Computed values

At the optB86b-vdW level, Al2BP3 in I-4m2, no. 119 shows a hole mass (harmonic mean over directions) of 0.342 m_e.

According to LDA, rock salt CsF in Fm-3m, no. 225 has a hole mass (harmonic mean over directions) of 1.786 m_e.

According to GLLB-SC, cubic BAs ((001) plane strained biaxially by +2%) has a hole mass (harmonic mean over directions) of 0.218 m_e.

At the RPBE level, BN in F-43m, no. 216 shows a hole mass (harmonic mean over directions) of 0.526 m_e.

In experiments on TiO2 (I41/amd), the hole mass is 0.8 m_e (anatase). According to PBE, anatase TiO2 has a hole mass (harmonic mean over directions) of 1.492 m_e.

At the LDA level, alpha-Zr2N2S ((0001) plane strained biaxially by +1%) shows a hole mass (harmonic mean over directions) of 0.419 m_e.

According to LDA, ZnSiN2 in R3m, no. 160 has a hole mass (harmonic mean over directions) of 0.619 m_e.

In experiments on unstrained ZnS (zincblende, F-43m), the hole mass is 0.59 m_e (300 K). According to rev-vdW-DF2, zinc blende ZnS ((001)-plane biaxial strain: +1.6%, cell clamped out of plane) has a hole mass (harmonic mean over directions) of 0.345 m_e, an energy relative to the unstrained cell of 4.632 meV/atom and a mean in-plane stress, positive in tension of 2.364 GPa.